Al3Pd3PtGe in R3, neutral platinum vacancy (VPt), 32-atom host supercell by r2SCAN meta-GGA => density of states within about 0.4 eV of the Fermi level 0.202 states/eV per atom
Pt3Zn5V in Imm2 by HISS (remark: doubtful: the cell isn't fully relaxed) => density of states within about 0.4 eV of the Fermi level 0.263 states/eV per atom, spin polarisation near the Fermi level 2.40 %, largest spin moment on one atom 2.528 μB, energy of mixing from VZn8 and VPt8 in the I4/mmm structure -482.9 meV/atom
6H-BaFeO3 in P63/mmc, Re substituting for Fe (site 1 of 2), 1 in 6 by r2SCAN meta-GGA => density of states within about 0.4 eV of the Fermi level 0.207 states/eV per atom, spin polarisation near the Fermi level -80.61 %, net spin moment of the cell 19 μB, largest spin moment on one atom 3.897 μB
Ga3Pd4Y2Ge in P-4m2, neutral palladium vacancy (VPd) (site 3 of 3), 30-atom host supercell by BEEF-vdW => density of states within about 0.4 eV of the Fermi level 0.543 states/eV per atom
RhPdCaGeP in C2 by r2SCAN meta-GGA => density of states within about 0.4 eV of the Fermi level 0.548 states/eV per atom, energy of mixing from CaRh2GeP and CaPd2GeP in the I4mm structure 42.42 meV/atom
SnSi5 in P3m1, boron at the silicon position (BSi) (site 1 of 10), 1 of 30 replaced by DFT-LDA => density of states within about 0.4 eV of the Fermi level 0.080 states/eV per atom
Pd5LaCaP2 in P4/mmm by r2SCAN-L => density of states within about 0.4 eV of the Fermi level 0.256 states/eV per atom
δ-Al3Pd2, cobalt at the palladium position (CoPd), 1 of 18 replaced by r2SCAN+rVV10 (remark: doubtful: the average over energy may be far from the value at the Fermi level itself, and can even change the other way) => density of states within about 0.4 eV of the Fermi level 0.230 states/eV per atom
RuMnYC2 in I-4m2 by HSE06 hybrid DFT (remark: doubtful: it relaxed to a cell whose proportions differ from the given one's by over 8%) => density of states within about 0.4 eV of the Fermi level 0.240 states/eV per atom, spin polarisation near the Fermi level 19.37 %, largest spin moment on one atom 3.069 μB
TaZrSe2Te2 in P-3m1, neutral tantalum-on-tellurium antisite defect (TaTe), 24-atom host supercell by rVV10 => density of states within about 0.4 eV of the Fermi level 0.485 states/eV per atom
AlCoTi in I4mm by HSE06 hybrid DFT => density of states within about 0.4 eV of the Fermi level 0.605 states/eV per atom
Al3Ga3N4As2 in P3m1, lead at the aluminum position (PbAl) (next to 3 N), 1 of 9 replaced by r2SCAN+SOC => density of states within about 0.4 eV of the Fermi level 0.077 states/eV per atom
Co2Pt3Ni in P4/mmm, Fe substituting for Co (site 1 of 3), 6.25% Fe by DFT (PBEsol) => density of states within about 0.4 eV of the Fermi level 1.211 states/eV per atom, spin polarisation near the Fermi level -42.40 %, net spin moment of the cell 46.03 μB, largest spin moment on one atom 2.998 μB
orthorhombic ruthenium diboride, silicon at the ruthenium position (SiRu), with 25% silicon by WC => density of states within about 0.4 eV of the Fermi level 0.336 states/eV per atom
Sc3As2Te in C2/m by r2SCAN+SOC => density of states within about 0.4 eV of the Fermi level 0.358 states/eV per atom
RhMoZr2 in P4/mmm, neutral zirconium-on-rhodium antisite defect (ZrRh), 32-atom host supercell by HISS => density of states within about 0.4 eV of the Fermi level 0.610 states/eV per atom
Os2YSi2 in I4/mmm, neutral osmium-on-silicon antisite defect (OsSi), 25-atom host supercell by DFT (PBEsol) => density of states within about 0.4 eV of the Fermi level 0.596 states/eV per atom
SrPuO4 in R-3m by LDA+U (remark: doubtful) => density of states within about 0.4 eV of the Fermi level 0.264 states/eV per atom, spin polarisation near the Fermi level 93.66 %
Pd9TiMg2 in P4/mmm, tungsten at the titanium position (WTi), 1 of 4 replaced by HSE06 hybrid DFT => density of states within about 0.4 eV of the Fermi level 0.565 states/eV per atom
Ga3Cu2Ca in P6/mmm by DFT-LDA => density of states within about 0.4 eV of the Fermi level 0.262 states/eV per atom
In5IrZr in P4/mmm, neutral indium vacancy (VIn) (11-fold site), 28-atom host supercell by vdW-DF-C09 => density of states within about 0.4 eV of the Fermi level 0.407 states/eV per atom
Cr8WTa3 in P3m1 by optB88-vdW => density of states within about 0.4 eV of the Fermi level 1.146 states/eV per atom
Mo6AgSe8 in R-3 by vdW-DF => density of states within about 0.4 eV of the Fermi level 0.569 states/eV per atom
Fe2Sr2OSe2F2 in I4/mmm, neutral iron vacancy (VFe), 36-atom host supercell by r2SCAN meta-GGA => density of states within about 0.4 eV of the Fermi level 0.191 states/eV per atom, spin polarisation near the Fermi level -90.16 %, net spin moment of the cell 30 μB, largest spin moment on one atom 3.629 μB
Rh2LaSiP in I4mm by r2SCAN meta-GGA => density of states within about 0.4 eV of the Fermi level 0.509 states/eV per atom
YCa2SrSe4 in P2/m, neutral yttrium vacancy (VY), 32-atom host supercell by r2SCAN meta-GGA => density of states within about 0.4 eV of the Fermi level 0.156 states/eV per atom
MoPt2-type Pt2W, cadmium at the tungsten position (CdW), 1 of 9 replaced by r2SCAN meta-GGA => density of states within about 0.4 eV of the Fermi level 0.513 states/eV per atom
NiS (nickel monosulfide) in P42/mmc by DFT-LDA => density of states within about 0.4 eV of the Fermi level 0.649 states/eV per atom
Ta4Nb2VC7 in R3m, Sn substituting for Ta (site 3 of 4), 25% Sn by HSE06 hybrid DFT => density of states within about 0.4 eV of the Fermi level 0.221 states/eV per atom
Hf2Ta4NbC7 in I4mm, B substituting for C (site 7 of 7), 7.14% B by vdW-DF2 => density of states within about 0.4 eV of the Fermi level 0.311 states/eV per atom
In3Ba7O2 in P2/m by HSE06 hybrid DFT => density of states within about 0.4 eV of the Fermi level 0.504 states/eV per atom
LaRu2In2B in P4/mmm, C substituting for B, 1 in 4 by DFT (PBEsol) => density of states within about 0.4 eV of the Fermi level 0.418 states/eV per atom